DFT results

AsS (C2/c) by HSE06+D3(BJ) => computed smallest direct gap 2.264 eV
Hg₇Al (Fm3̄m, no. 225) by r2SCAN => density of states within about 0.2 eV of the Fermi level 0.253 states/eV per atom